| formula | space group | functional | atomic volume [Å^3/atom] |
|---|---|---|---|
| HfSnGe2O8 | I-4m2 | DFT (LDA) | 11 |